Computed values

Task: estimate the r2SCAN result for an N vacancy with added 2 F near the interface of Si3N4 on Si(001) (0.1 Å into the Si from interface 1) (remark: one site in one model; not checked against measurements).
Answer: binding energy (positive if bound) relative to 2 separate atoms of interstitial F 4.5 Å into the amorphous Si3N4 (Fermi level at the VBM of Si) 5.42 eV, binding energy (positive if bound) relative to 2 separate atoms of interstitial F 4.5 Å into the amorphous Si3N4 (Fermi level at mid-gap of Si) 4.38 eV and binding energy (positive if bound) relative to 2 separate atoms of interstitial F 4.5 Å into the amorphous Si3N4 (Fermi level at the CBM of Si) 3.39 eV